Calculated properties

diamond cubic Si (space group Fd-3m), Sn on Si's site next to interstitial C, charge 0, Cs symmetry, local vibrational mode: the 3rd highest of 3, mostly of atoms other than the defect's C | RPBE at r2SCAN's lattice | ω_harm (64-site cell, 1 k-point) 532 cm^-1